Computed values

* chalcopyrite copper gallium selenide, neutral missing Cu atom, Cu-rich growth conditions: r2SCAN+rVV10 formation energy 0.16 eV
* monoclinic Sc4HfN5 (C2/m, No. 12), neutral missing N atom, N-rich growth conditions: r²SCAN formation energy 4.46 eV
* orthorhombic La2GaP (Cmcm, No. 63), neutral missing Ga atom, Ga-rich growth conditions: r²SCAN formation energy 1.92 eV
* AgCd2GaS4 (Pmn21), neutral Cd vacancy, Cd-rich: r2SCAN+rVV10 formation energy 3.82 eV
* monoclinic LiGd2RuO6 (P21/c, No. 14), neutral missing O atom, O-rich growth conditions: r²SCAN formation energy 4.15 eV
* BiInTe (Pnma), neutral Te vacancy, Te-rich: r2SCAN+rVV10 formation energy 2.13 eV
* monoclinic Zr2TiC2 (C2/m, No. 12), neutral missing C atom, C-rich growth conditions: r²SCAN formation energy 2.33 eV
* andalusite-type Al2GeO5, neutral missing O atom, O-rich growth conditions: HSE formation energy 3.78 eV